crystal	case	theory	remark	(+2/0) charge transition level above the VBM of InP [eV]	(0/-1) charge transition level above the VBM of InP [eV]	(-1/-2) charge transition level above the VBM of InP [eV]
near-interface In_P in the Al2O3/In-terminated InP(001) system	4.7 Å into the InP from interface 2, the lower cation-terminated (001) face of InP against Al2O3, at a site bonded to 4 In	TASK	one site in one model; the same calculation in HSE06 missed its lab check	0.30	0.90	1.39